Simulation summary

When SiCl₄* → SiCl₃* + Cl* on tetragonal WSi₂(112), Si-terminated, 9.6 CO nm⁻² precoverage (1.24 nm² cell) is calculated with optB88-vdW//rev-vdW-DF2 (remark: the same calculation in rev-vdW-DF2 missed its lab check on clean surfaces' barriers; the surface itself rearranges; the layer rearranges into a lower form than its reference; the layer has a lower arrangement that the search missed; the barrier may be too high, as the path starts above the reactants' lowest state; counts from the reactant's rearranged layer; the top may be too high, as its layer is in a higher form than the reactant's; the search may have missed a lower arrangement of the layer; may include a further rebuilding of the surface; the layer is metastable; the barrier may be too low, as DFT didn't follow the whole path), the activation energy from the adsorbed reactant is 1.66 eV.

We ran DFT (r2SCAN) on a complex of C at the O position and C at the O position in ferroelectric orthorhombic hafnium oxide (charge -1, at a 4-fold site of O, C1 symmetry, atom: the other of the defect's two C, with 1 C, 4 Hf and 1 O as neighbours) and found that its Einstein frequency along the stiffest axis (all other atoms fixed) is 818 cm-1, its single-atom vibrational frequency along the axis of intermediate stiffness with all other atoms frozen is 701 cm-1 and its lowest vibrational wavenumber from the single-atom partial Hessian (all other atoms frozen) is 469 cm-1.

We ran LAK on r²SCAN geometries on an O atom (bonded to 1 In and 3 Zn at 1.98 to 2.13 Å) (the higher in coupling of 2 such) in amorphous In-Zn mixed oxide with a molar In-to-Zn ratio of 1:5 (defect-free, quenched sample 6) (remark: such values missed their lab check; a learned potential made the glass) and found that its C_Q (e²qQ/h) of ¹⁷O is 3.06 MHz.

We ran RPBE on a Si dangling bond (backed by two Si and one Ge, a model of the Pb1 centre) near the interface of SiO₂ on pseudomorphic Si₀.₇₅Ge₀.₂₅(001) with the in-plane lattice constant of Si (1.0 Å into the Si0.75Ge0.25 from interface 1, total charge 0, reaction: Si-F + H2O → Si-OH + HF) (remark: one path at one site in one model; a higher saddle may be missing; not checked against measurements) and found that its forward reaction barrier is 1.43 eV and its reverse reaction barrier is 1.11 eV.